Q: What does optB88-vdW give for Ca₃Ni₇SiGe [R3m, no. 160]?
A: The density of states within about 0.4 eV of the Fermi energy is 0.578 states/eV per atom.

Q: What does r2SCAN give for Ir-site Pt in Sr₅Ir₃O₁₂ [P6̄2m, no. 189] (site fraction 1/6)?
A: The density of states within about 0.4 eV of the Fermi energy is 0.491 states/eV per atom.

Q: What does MGGAC give for Ti₆NiBi₂ [P31m, no. 157]?
A: The density of states within about 0.4 eV of the Fermi energy is 0.877 states/eV per atom.

Task: estimate the r2SCAN result for Sr₂PdNi₃Sn₄ [P4̄m2, no. 115].
Answer: density of states within about 0.4 eV of the Fermi energy 0.579 states/eV per atom

Q: What does HSE06 give for Si-site Ge in Sc₄Si₃ [I4̄3d, no. 220] (site fraction 1/12)?
A: The density of states within about 0.4 eV of the Fermi energy is 0.366 states/eV per atom.

Q: What does r2SCAN+D3(BJ) give for Se-site Te in NbSn₃S₇Se [P3m1, no. 156] (site fraction 1/4)?
A: The density of states within about 0.4 eV of the Fermi energy is 0.194 states/eV per atom.

Q: What does r2SCAN give for a neutral vacancy on the C sublattice (site 4 of 4) in Nb₂MoAlC₂ [P3m1, no. 156] (periodic cell with 48 atoms)?
A: The density of states within about 0.4 eV of the Fermi energy is 0.392 states/eV per atom.

Task: estimate the PBEsol result for Si-site Pb in Ti₅Si₂Bi [Fmmm, no. 69] (site fraction 1/8).
Answer: density of states within about 0.4 eV of the Fermi energy 0.998 states/eV per atom

Task: estimate the HSE06 result for Ti-site Mg in TiNi₂Cu [Pmmn, no. 59] (site fraction 1/8).
Answer: density of states within about 0.4 eV of the Fermi energy 0.400 states/eV per atom

Q: What does r2SCAN give for La₆AlCrO₂ [Fm3̄m, no. 225] (remark: doubtful: two programs disagree under PBEsol)?
A: The density of states within about 0.4 eV of the Fermi energy is 0.837 states/eV per atom, the VRH-averaged elastic modulus E is 85.28 GPa, the maximum local spin moment is 4.063 μB, the mixing energy relative to La₃AlO and La₃CrO in the Pm3̄m structure is 13.68 meV atom⁻¹, the Poisson's ratio from the Hill-averaged bulk and shear moduli is 0.280 and the aggregate compressional wave velocity V_P is 4.239 km s⁻¹.

Task: estimate the optB86b-vdW result for N-site O in GaAlNP [P4̄m2, no. 115] (site fraction 1/8).
Answer: density of states within about 0.4 eV of the Fermi energy 0.067 states/eV per atom

Task: estimate the TM result for a neutral Sc vacancy in ScVF6 [Fm-3m] (32-atom cell).
Answer: density of states within about 0.4 eV of the Fermi energy 0.252 states/eV per atom, DOS spin polarization near E_F 98.11 %, total magnetic moment per cell 5 μB and maximum local spin moment 1.835 μB

Q: What does optPBE-vdW give for a neutral Ni-on-Ge antisite in CaNiRuGe2 [I-4m2] (25-atom cell)?
A: The density of states within about 0.4 eV of the Fermi energy is 0.551 states/eV per atom.

Q: What does PBEsol give for Ir-site Nb in CrIr₃ [Pm3̄m, no. 221] (16.7% Nb-doped)?
A: The density of states within about 0.4 eV of the Fermi energy is 0.859 states/eV per atom, the DOS spin polarization near E_F is 24.02 %, the total magnetic moment per cell is 1.863 μB and the maximum local spin moment is 1.262 μB.

Q: What does HSE06 give for a neutral Sr vacancy in Sr2Rh4NiSb3 [P-4m2] (30-atom cell)?
A: The density of states within about 0.4 eV of the Fermi energy is 0.489 states/eV per atom, the DOS spin polarization near E_F is -6.59 % and the maximum local spin moment is 1.146 μB.

Task: estimate the MS0 result for Ti-site Ru in Heusler TiCo₂Al (site fraction 1/8).
Answer: density of states within about 0.4 eV of the Fermi energy 0.286 states/eV per atom, DOS spin polarization near E_F 79.89 %, total magnetic moment per cell 12 μB and maximum local spin moment 1.173 μB

Q: What does r2SCAN give for a neutral Ag-on-Sr antisite (4-fold site) in Sr3Ag2 [R-3] (30-atom cell)?
A: The density of states within about 0.4 eV of the Fermi energy is 0.668 states/eV per atom.

Task: estimate the BLYP result for a neutral Hf vacancy in HfZr2CrN4 [I-4m2] (32-atom cell).
Answer: density of states within about 0.4 eV of the Fermi energy 0.362 states/eV per atom, DOS spin polarization near E_F 17.11 % and maximum local spin moment 2.680 μB

Task: estimate the PBEsol result for W-site Ti in TaW₂Mo₂ [R3̄m, no. 166] (site fraction 1/14).
Answer: density of states within about 0.4 eV of the Fermi energy 0.462 states/eV per atom

Q: What does rev-vdW-DF2 give for As-site Al in LaPtAs [P6₃/mmc, no. 194] (site fraction 1/12)?
A: The density of states within about 0.4 eV of the Fermi energy is 0.365 states/eV per atom.

Task: estimate the PBEsol result for neutral H at an interstitial site in BaGa₃Al₄ [P4/mmm, no. 123] (periodic cell with 32 atoms).
Answer: density of states within about 0.4 eV of the Fermi energy 0.247 states/eV per atom

Q: What does PBEsol give for a neutral B interstitial in Zr3IrN [Cmcm] (30-atom cell)?
A: The density of states within about 0.4 eV of the Fermi energy is 0.622 states/eV per atom.

Q: What does PBEsol give for Y₆Cu₆Te₂Se [P6̄2m, no. 189]?
A: The density of states within about 0.4 eV of the Fermi energy is 0.652 states/eV per atom and the mixing energy relative to Y₂Cu₂Te and Y₂Cu₂Se in the P6̄m2 structure is 5.880 meV atom⁻¹.

Q: What does HSE06 give for Sr-site Ba in Sr₂CoPdN [P4/mmm, no. 123] (site fraction 1/12)?
A: The density of states within about 0.4 eV of the Fermi energy is 0.315 states/eV per atom.

Task: estimate the PBEsol result for La4Ir8Si3Ge5 [C2].
Answer: density of states within about 0.4 eV of the Fermi energy 0.533 states/eV per atom and mixing energy relative to LaIr₂Ge₂ and LaIr₂Si₂ in the P4/nmm structure -4.523 meV atom⁻¹

Task: estimate the MVS result for Ge-site Pb in SrMgIrGe₂ [I4̄m2, no. 119] (site fraction 1/10).
Answer: density of states within about 0.4 eV of the Fermi energy 0.505 states/eV per atom

Task: estimate the optB88-vdW result for Ni₅Si₃ [P6₃/mcm, no. 193].
Answer: density of states within about 0.4 eV of the Fermi energy 0.369 states/eV per atom

Task: estimate the PBEsol result for a neutral Cr-on-Ti antisite in TiV₂Cr [P4/mmm, no. 123] (periodic cell with 32 atoms).
Answer: density of states within about 0.4 eV of the Fermi energy 1.395 states/eV per atom

Q: What does rVV10 give for a neutral Pt-on-Mg antisite in MgWPt₂ [P4/mmm, no. 123] (periodic cell with 32 atoms)?
A: The density of states within about 0.4 eV of the Fermi energy is 0.485 states/eV per atom.

Task: estimate the PBEsol result for Sc substituting for Au in L12 AuCu3 [Pm-3m] (1 in 8).
Answer: density of states within about 0.4 eV of the Fermi energy 0.314 states/eV per atom

Task: estimate the BLYP result for neutral interstitial Ir in SrNbIr₂Al [I4̄m2, no. 119] (periodic cell with 25 atoms).
Answer: density of states within about 0.4 eV of the Fermi energy 0.667 states/eV per atom

Q: What does HSE06 give for N-site P in LaNiSiN [P4/nmm, no. 129] (site fraction 1/8)?
A: The density of states within about 0.4 eV of the Fermi energy is 0.351 states/eV per atom.